Calculated properties

otherwise H-terminated Si(001)-2×1, band of the antisymmetric Si-H stretch of SiH3 bonded to Si (mixed with the antisymmetric Si-H stretch of SiH3 bonded to C; one mode per cell) at the reacting site after the step Si2H6(g) → SiH3* + SiH3* (at the two atoms of one dimer (bare Si and bare C)), supercell cross-section 2.4 nm²
functional: r2SCAN+rVV10
remark: not checked against measurements; the product may have lower forms
infrared band strength per cell for out-of-plane polarisation: 1.1 km/mol

alpha-cristobalite SiO2 (101) surface carrying 4.9 × 10¹⁴ single silanols/cm², band of the O-H stretch of hydrogen-bonded OH bonded to Si (one mode per cell) at the reacting site before the step Zn-O-H* + HfCl4 → Zn-O-HfCl3* + HCl (earlier: ZnMe2 binds at O-H and loses Me as CH4, then H2O replaces the grafted group's Me with OH, releasing CH4), supercell cross-section 1.6 nm²
functional: r2SCAN+rVV10
remark: not checked against measurements
infrared band strength per cell for out-of-plane polarisation: 320 km/mol

(0001)-oriented β-Si3N4 with 6.0 NH2 and 6.0 NH surface species per nm², band of the rock of SiH3 bonded to N (mixed with the bend of NH bonded to two Si; one mode per cell) at the reacting site after the step N-H* + SiH3(NiPr2) → N-SiH3* + HNiPr2, supercell cross-section 1.5 nm²
functional: rev-vdW-DF2
remark: not checked against measurements; the product may have lower forms
infrared band strength per cell for out-of-plane polarisation: 0.5 km/mol

OH-covered monoclinic HfO2(-111) (2.3 terminal OH nm⁻², 2.3 bridging OH nm⁻²), band of the O-H stretch of weakly hydrogen-bonded OH bonded to Hf (one mode per cell) at the reacting site after the step O-H* + RuCp2 → O-Ru(C5H5)* + CpH, supercell cross-section 1.3 nm²
functional: GGA-PBEsol
remark: not checked against measurements; the product may have lower forms
infrared band strength per cell for out-of-plane polarisation: 13 km/mol

amorphous InGaZnO4 with 6.9 OH/nm², band of the bend of OH bonded to Ga and In (mixed with the C-C stretch of CH3 bonded to C; the higher in wavenumber of 2 such; 2 modes per cell) at the reacting site after the step O-H* + Si(OEt)4 → O-Si(OEt)3* + EtOH, supercell cross-section 1.2 nm²
functional: r2SCAN+rVV10
remark: not checked against measurements; one small patch, and a learned potential made the glass; the product may have lower forms
infrared band strength per cell for out-of-plane polarisation: 4.4 km/mol

p(2×2) buckled-dimer reconstruction of clean Ge(100), band of the rock of CH3 bonded to N (mixed with the antisymmetric deformation of CH3 bonded to N; the highest in wavenumber of 3 such; 4 modes per cell) at the reacting site after the step Hf(NMe2)4 → Hf(NMe2)3* + NMe2*, supercell cross-section 1.3 nm²
functional: GGA-PBEsol
remark: not checked against measurements; another conformer than in r2SCAN+rVV10; the product may have lower forms; rough, from few k-points
in-plane IR intensity per cell (x + y): 420 km/mol